First-principles data

C_Si–H complex near the interface between SiO2 and the polar faces of 4H-SiC, 3.8 Å from the SiO2/4H-SiC(000-1) C-face interface (interface 2), on the 4H-SiC side by DFT (r2SCAN) (remark: one site in one model; the passivant doesn't stay bonded at the defect; the same calculation in HSE06 missed its lab check) -> E(+1/0) − EV in terms of the 4H-SiC valence band edge 1.04 eV, E(0/-1) − EV in terms of the 4H-SiC valence band edge 2.32 eV